Calculated properties

| crystal | space group | case | theory | remark | result |
|---|---|---|---|---|---|
| ordered Ba₀.₅Sr₀.₅SeO₄ | R3̄, No. 148 | - | DFT (PBEsol) | - | static dielectric constant 10.9 |
| RbCaAt3 | P63/mmc | on the lattice of CsCaAt3 | DFT (r2SCAN) | - | mean electronic relative permittivity 3.458; long-wavelength refractive index (mean over directions) 1.859; birefringence (extraordinary less ordinary index) 0.007 |
| Ta₄AgPd₅ | Cmmm, No. 65 | - | DFT-LDA | doubtful: it includes the strain energy of another functional's geometry | formation energy -0.20 eV per atom |
| Mo₄CoP | I422, No. 97 | in the unit cell of Ta₄CoP | DFT (PBEsol) | - | resistivity times mean free path, ρλ (along c) 16.51 10⁻¹⁶ Ω m² |
| HfAu4Zn3 | P4/mmm | - | sX-LDA | - | calculated band gap 0.00 eV |
| Hg₄BeS₄Se | R3m, No. 160 | - | mBEEF | - | calculated smallest direct gap 0.319 eV |
| Ag₂TiCl₆ | R3̄, No. 148 | - | DFT (PBEsol) | - | shear modulus (Hill average) 6.98 GPa; Young's modulus (Hill average) 18.52 GPa; elastic constant C11 24.28 GPa; elastic constant C12 13.86 GPa; elastic constant C13 11.75 GPa |
| ZrPtNi₄ | F4̄3m, No. 216 | at 7.5 GPa | DFT (r2SCAN) | - | volume 12.3 Å³ per atom |
| Hf₂ZrTa₃Ti₆ | Cmmm, No. 65 | - | PET-OMat-S (machine-learned potential) | without LO-TO splitting | highest zone-center phonon frequency 247 cm⁻¹ |
| Pb2LaTaO6 | R-3 | - | DFT (PBEsol) | doubtful | hole mass (harmonic mean over directions) 0.724 m_e |
| Li7TaO6 | R3 | -1.5% biaxial strain in the (11-20) plane | DD-RSH-CAM | - | calculated band gap 8.07 eV |
| NaCdSb | P6₃/mmc, No. 194 | - | DFT (PBEsol) | - | formation energy -0.25 eV per atom |
| SrMg₂Bi₂ | P3̄m1, No. 164 | - | DFT (r2SCAN) | without LO-TO splitting | highest zone-center phonon frequency 234 cm⁻¹ |
| MnPt₅ | Cmmm, No. 65 | - | HISS | - | calculated band gap 0.00 eV |
| Sr₂CN₂F₂ | P3̄m1, No. 164 | - | DFT (PBEsol) | without LO-TO splitting | highest zone-center phonon frequency 2120 cm⁻¹ |
| CdYSn2 | P4/mmm | - | PET-MAD-S 1.6 (machine-learned potential) | - | shear modulus (Hill average) 20.32 GPa; Young's modulus (Hill average) 54.49 GPa; elastic constant C11 68.61 GPa; elastic constant C12 54.77 GPa; elastic constant C13 40.05 GPa; elastic constant C33 109.6 GPa |
| Ta₃Sn | Cmmm, No. 65 | - | optB88-vdW | - | density of states within about 0.4 eV of the Fermi level 0.707 states/eV per atom |
| CaCuO2 | P4/mmm | +1% biaxial strain in the (100) plane | DFT (PBEsol) | - | density of states within about 0.2 eV of the Fermi level 0.177 states/eV per atom; mean Fermi velocity 6.677 10⁵ m/s; energy relative to the unstrained cell 1.419 meV/atom; mean in-plane stress, positive in tension 2.257 GPa |
| ordered In₀.₅Ga₀.₅SbO₄ | P1̄, No. 2 | - | AM05 | - | mean electron effective mass 0.21 electron masses |
| Y₁₀PN | P2/m, No. 10 | +3% equibiaxial strain in (001), other strain components zero | hybrid DFT (HSE06) | - | density of states within about 0.4 eV of the Fermi level 1.056 states/eV per atom; energy relative to the unstrained cell 20.24 meV/atom; mean in-plane stress, positive in tension 3.398 GPa |
| Mg₂AgAu₄ | I4/mmm, No. 139 | - | DFT (r2SCAN) | - | resistivity from phonons at 300 K (in the basal plane) 6.987 μΩ cm; resistivity from phonons at 300 K (along c) 9.616 μΩ cm; electron-phonon coupling constant λ 0.271; electrons' mean free path at 300 K 19.18 nm |
| CdMg₂S₂O | Cm, No. 8 | - | DFT (r2SCAN) | - | volume 19.4 Å³ per atom |
| Na₂CsNbO₄ | I4̄2m, No. 121 | biaxially strained by -3% in the (001) plane | DFT (r2SCAN) | - | volume 17.5 Å³ per atom |
| LaYInAl | F-43m | - | MACE-MPA-0 (machine-learned potential) | - | formation energy -0.44 eV per atom |